## α-cristobalite SiO₂(101) surface with 4.9 single silanol groups per nm², band of the umbrella of CH3 bonded to Al (2 modes per cell) at the reacting site after the step O-SiMe3* + AlMe3 → O-AlMe2* + SiMe4 (earlier: SiMe3(NMe2) binds at O-H and loses NMe2 as HNMe2), cell covering 1.6 square nanometres
r2SCAN+rVV10 results
remark: not checked against measurements; the product may have lower forms
IR intensity per cell with the field normal to the surface: 16 km/mol

## hydroxylated (-111) surface of monoclinic HfO₂ with 2.3 terminal OH/nm² and 2.3 bridging OH/nm², band of the torsion of OH bonded to Hf (mixed with the Hf-O stretch of OH bonded to Hf; one mode per cell) at the reacting site before the step O-H* + GaEt3 → O-GaEt2* + C2H6, cell covering 1.3 square nanometres
r2SCAN+rVV10 results
remark: not checked against measurements
IR intensity per cell with the field normal to the surface: 61 km/mol

## clean Mo(110) surface, band of the C-H stretch of CH2 bonded to two Mo and N (the higher in wavenumber of 2 such; one mode per cell) at the reacting site after the step NMe2* → MeN=CH2* + H* (earlier: NMe2 is adsorbed alone), cell covering 1.1 square nanometres
DFT (PBEsol) results
remark: not checked against measurements; the product may have lower forms
IR intensity per cell with the field normal to the surface: 0.0 km/mol

## hydrogen-terminated silicon (100)-(2×1) with one hydrogen atom at each end of every dimer, band of the antisymmetric deformation of CH3 bonded to N (4 modes per cell) at the reacting site after the step Si-H* + Mo(NtBu)2(NMe2)2 → Si-Mo(NtBu)2(NMe2)* + HNMe2, cell covering 1.2 square nanometres
r2SCAN+rVV10 results
remark: not checked against measurements; the product may have lower forms
IR intensity per cell with the field normal to the surface: 2.8 km/mol

## AlN(10-10), with one NH2 on each top Al and one H on each top N, band of the bend of NH bonded to Al and Hf (mixed with the Hf-N stretch of NH bonded to Al and Hf; the higher in wavenumber of 2 such; one mode per cell) at the reacting site after the step N-H* + HfCl4 → N-HfCl3* + HCl, 0.9 nm² cell
HSE06-D3(BJ) results
remark: not checked against measurements; this method's intensities are noisy here, and weak ones by twofold or more; the product may have lower forms
IR intensity per cell with the field normal to the surface: 84 km/mol

## amorphous InGaZnO₄ slab bearing 6.9 OH per square nanometer of surface, band of the bend of OH bonded to two Zn (one mode per cell) at the reacting site before the step O-H* + TiCl4 → O-TiCl3* + HCl, cell covering 1.2 square nanometres
rev-vdW-DF2 results
remark: not checked against measurements; one small patch, and a learned potential made the glass
IR intensity per cell with the field normal to the surface: 5.1 km/mol

## Ru(0001), with a quarter layer of O in hcp hollows (2×2), band of the antisymmetric deformation of CH3 bonded to N (mixed with the umbrella of CH3 bonded to N; the higher in wavenumber of 2 such; 15 modes per cell) at the reacting site after the step Ti(NMe2)4 → Ti(NMe2)3* + NMe2*, cell covering 1.0 square nanometres
DFT (PBEsol) results
remark: not checked against measurements; the product may have lower forms
IR intensity per cell with the field normal to the surface: 18 km/mol

## clean Al(111) surface, band of the rock of CH3 bonded to Si (the 3rd highest in wavenumber of 3 such; one mode per cell) at the reacting site before the step SiMe3* → SiMe2* + Me* (earlier: SiMe3(NMe2) dissociates at its bond to NMe2), cell covering 1.1 square nanometres
rev-vdW-DF2 results
remark: not checked against measurements
IR intensity per cell with the field normal to the surface: 0.1 km/mol

## β-Si₃N₄(0001) covered with NH₂ (6.0 nm⁻²) and NH (6.0 nm⁻²), band of the wag of BH2 bonded to B and N (the lower in wavenumber of 2 such; 2 modes per cell) at the reacting site after the step N-H* + B2H6 → N-B2H5* + H2, cell covering 1.5 square nanometres
rev-vdW-DF2 results
remark: not checked against measurements; the product may have lower forms
IR intensity per cell with the field normal to the surface: 2.2 km/mol

## clean Ir(111) surface, band of the symmetric Ir-Al stretch of Al bonded to two C and three Ir (one mode per cell) at the reacting site before the step Cl* + AlMe2* → AlMe2Cl (earlier: AlMe2Cl monomer dissociates at its bond to Cl), cell covering 1.0 square nanometres
DFT (PBEsol) results
remark: not checked against measurements
IR intensity per cell with the field normal to the surface: 4.2 km/mol

## hydroxylated α-Al₂O₃(0001) with a bridging OH density of 15.3 nm⁻², band of the antisymmetric deformation of CH3 bonded to Si (6 modes per cell) at the reacting site before the step O-SiMe3* + TiCl4 → O-TiCl3* + SiMe3Cl (earlier: SiMe3(NMe2) binds at O-H and loses NMe2 as HNMe2), cell covering 1.4 square nanometres
DFT (PBEsol) results
remark: not checked against measurements; rough, from few k-points
absolute IR intensity A per cell (E ∥ surface, both directions summed): 3.9 km/mol

## dimerized Ge(100)-(2×1) slab with one Ge–OH and one Ge–H bond per dimer (all Ge–OH on the same side of the row), band of the bend of GeH bonded to three Ge (6 modes per cell) at the reacting site before the step O-H* + HfCl4 → O-HfCl3* + HCl, cell covering 1.3 square nanometres
rev-vdW-DF2 results
remark: not checked against measurements
IR intensity per cell with the field normal to the surface: 2.6 km/mol

## clean InP(110), band of the antisymmetric Mo-O stretch of O bonded to In and Mo (one mode per cell) at the reacting site after the step MoO2Cl2 → MoO2Cl* + Cl*, cell covering 1.5 square nanometres
DFT (PBEsol) results
remark: not checked against measurements; the product may have lower forms; rough, from few k-points
absolute IR intensity A per cell (E ∥ surface, both directions summed): 430 km/mol